[LDA] monoclinic Na2BaSrB2O6 (space group #8) (remark: doubtful: it includes the strain energy of another functional's geometry): mixing energy relative to NaBaBO3 and NaSrBO3 in the C2/m structure = 5.748 meV/atom